{"formula": "In2Cd2O5", "sg": "R3m", "xc": "DFT (LDA)", "volume [Å3/atom]": 14.4}